Computed values

bare Ru(0001), reaction Hf(NMe2)4 → C8H23HfN4* + H* (by C-H scission; Hf(NMe2)4 = tetrakis(dimethylamido)hafnium) at a full inhibitor layer of CF3COOH (bound by CF3COOH → C2O2F3* + ½ H2; 6.3 per nm²), less one molecule per cell,, 1.57 nm² cell / r²SCAN+rVV10 / transition-state C–H distance (reacting atoms): 1.63 Å / transition-state H–Ru distance (reacting atoms): 1.77 Å / transition-state C–Ru distance (reacting atoms): 2.94 Å